Calculated properties

DFT (r2SCAN) run on orthorhombic BaO8SeV2 in Pnma finished: enthalpy of formation = -2.34 eV atom⁻¹